DFT results

r²SCAN+rVV10 with HSE06 band edges predicts that PbI2 monolayer supported on Au (111) (remark: this method failed a lab check: a barrier's change between two contacts, against spectra) has a p-type Schottky barrier of 2.321 eV.

r²SCAN with HSE06 band edges predicts that crystalline Ti3MoC4 on a-HfO2 (remark: a learned potential made the glass; doubtful) has a p-type Schottky barrier of 3.656 eV.